## ordered Ga0.25Al0.75As in Cc
SevenNet-l3i5 (machine-learned potential) results
volume per atom: 24 A^3/atom

## NbSi3C2Ge2 in P3m1
rev-vdW-DF2 results
formation energy: 0.1 eV per atom

## Cr3LiO8 in Pnnm, no spin
DFT-PBEsol results
volume per atom: 11 A^3/atom

## Ge2Si in Cmcm
DFT-PBE results
K0: 70 GPa